Calculated properties

crystal & space group & case & theory & remark & result & experiment \\
\hline
Mg2AsCl & P3m1 & Se substituting for Cl, under -1.2% of biaxial strain in the (0001) plane (on the ordered crystal's own axes), 25% Se & DFT-PBEsol & - & lattice constant a 3.984 Å; lattice constant c 6.668 Å; mean distance from the doped site to its nearest neighbour 2.505 Å; change in volume per atom 2.012 % & - \\
orthorhombic CoFe$_{3}$B$_{2}$ & Fmm2, #42 & neutral Fe on the Co site (Fe$_{\mathrm{Co}}$), under +1.6% of biaxial strain in the (010) plane ({110} on the underlying tetragonal axes), 24-atom cell & r²SCAN+rVV10 & - & density of states within about 0.4 eV of the Fermi level 0.532 states/eV per atom; spin polarisation near the Fermi level -39.96 %; net spin moment of the cell 32.51 μB; largest spin moment on one atom 2.327 μB & - \\
indium gallium aluminum phosphide In$_3$GaAlP$_5$ & No. 160 & (11-20) face, slab thickness = 6.1 Å & DFT (r2SCAN) & - & ionization energy 5.60 eV & - \\
B2PN & - & sheet & PBE+D4 & doubtful: the cell and its end members may not have kept one structure & energy of mixing from BN and BP as such sheets 403.6 meV/atom & - \\
Sn2Si4C5Ge & Pm & Al substituting for Sn (4-fold site), 1 in 4 & DFT-PBEsol & - & substitution energy -1.12 eV & - \\
Ni & - & (110) film, about 9 Å thick & DFT-PBE & - & work function 4.55 eV & - \\
Ni3Al2 & P4/mmm & Co substituting for Ni (next to 4 Al and 10 Ni), 1 in 24 & DFT-PBEsol & - & density of states within about 0.4 eV of the Fermi level 0.674 states/eV per atom; spin polarisation near the Fermi level -17.50 %; largest spin moment on one atom 1.025 μB & - \\
orthorhombic ZnGe$_{2}$O$_{5}$ & Cmcm, #63 & - & SevenNet-l3i5 (machine-learned potential) & - & elastic Debye temperature 501.3 K & - \\
trigonal Ti$_{3}$CN$_{2}$ & P$\bar{3}$m1, #164 & (10$\bar{1}$0) surface, 7.9 Å film & DFT (r2SCAN) & - & work function 3.95 eV & - \\
CrB & Cmcm & (001) surface, 7.3 Å film & WC & doubtful & work function 4.55 eV & CrB (Cmcm): work function = 3.03 eV (298 K) \\
TaCu & R-3m & (11-20) surface, 7.0 Å film & ADP (force field) & - & surface energy 2.21 J/m² & - \\
Ta3WSi2 & C2 & As substituting for Si (next to 2 Si and 8 Ta), 25% As & DFT-PBEsol & doubtful: the average over energy may be far from the value at the Fermi level itself, and can even change the other way & density of states within about 0.4 eV of the Fermi level 0.636 states/eV per atom & - \\
tetragonal Si$_{2}$SnGe & P4/mmm, #123 & (110) surface, 13.6 Å film & PET-OMAD-S (machine-learned potential) & - & surface energy 0.42 J/m² & - \\
trigonal TaZr$_{2}$C$_{3}$ & P$\bar{3}$m1, #164 & - & DFT-PBEsol & - & density of states within about 0.2 eV of the Fermi level 0.253 states/eV per atom & - \\
orthorhombic Zr$_{3}$SiO$_{8}$ & Cmmm, #65 & Sb incorporated on the Zr sublattice (Sb$_{\mathrm{Zr}}$) (site 2 of 2), 1 in 6 & DFT (r2SCAN) & - & substitution energy 7.27 eV & - \\
trigonal GaInSeTe & P3m1, #156 & As incorporated on the Se sublattice (As$_{\mathrm{Se}}$) (next to 3 In), 1 in 8 & DFT (LDA) & doubtful: it includes the strain energy of another functional's geometry & substitution energy 1.38 eV & - \\